{"compound": "C2N2H5Cl", "space_group": "Cmc21", "system": "sheet, 3 layers", "method": "rVV10", "remark": "doubtful", "ionization potential [eV]": 7.4}
{"compound": "Cr8Ru", "space_group": "I4/mmm", "system": "neutral Cr vacancy (8-fold site), 27-atom cell, Ru-rich", "method": "r²SCAN", "formation energy [eV]": 2.9}
{"compound": "HgTl(110) surface", "space_group": "Pm-3m", "system": "film 5.3 angstroms in thickness", "method": "PET-OMat-S (machine-learned potential)", "surface energy [J/m2]": 0.2}
{"compound": "LaRhPdSbAs", "system": "(100) film, about 9 Å thick (on the ordered crystal's own axes)", "method": "HSE", "density of states within about 0.2 eV of the Fermi level [states/eV per atom]": 0.425}
{"compound": "Pt5Ag4(100) surface", "space_group": "I4/mmm", "system": "film 8.5 angstroms in thickness", "method": "GGA-PBEsol", "work function [eV]": 4.9}
{"compound": "NaCl-type radium oxide(110) surface", "system": "film 22.1 angstroms in thickness", "method": "SCAN+rVV10", "ionization potential [eV]": 2.6}
{"compound": "SrCaSn", "system": "(110) film, about 11 Å thick, with Mg for the outermost Ca", "method": "LDA", "computed band gap [eV]": 0.3}
{"compound": "AgHg2AlS4", "space_group": "Ama2", "method": "PET-OMat-S (machine-learned potential)", "formation energy [eV/atom]": -0.4}
{"compound": "Mg2CoCu3O6", "space_group": "Pm", "method": "r²SCAN", "mean distance from Cu to its 4 nearest neighbours [Å]": 1.995, "mean distance from Co to its 4 nearest neighbours [Å]": 2.006}
{"compound": "D022 niobium trialuminide", "method": "SCAN+rVV10", "density of states within about 0.4 eV of the Fermi level [states/eV per atom]": 0.155}
{"compound": "Ba2As", "space_group": "Fm-3m", "method": "MACE-MPA-0 (machine-learned potential)", "formation energy [eV/atom]": -0.9}
{"compound": "Mo3Cr", "space_group": "P4/mmm", "method": "GGA-PBEsol", "remark": "without LO-TO splitting", "highest zone-center phonon [cm-1]": 271}
{"compound": "Pb2SnSSe2", "space_group": "Imm2", "method": "HSE", "computed smallest direct gap [eV]": 0.326}
{"compound": "Zr3Ga5(110) surface", "space_group": "Cmcm", "system": "film 11.0 angstroms in thickness", "method": "r²SCAN", "surface energy [J/m2]": 1.7}
{"compound": "Cr4AuGeC2", "space_group": "P-6m2", "system": "Co substituting for Cr (site 2 of 2), 1 in 16", "method": "GGA-PBEsol", "substitution energy [eV]": 0.5}
{"compound": "Hf3VN4", "space_group": "Pm-3m", "method": "SevenNet-l3i5 (machine-learned potential)", "remark": "not the ground state", "formation energy [eV/atom]": -1.6}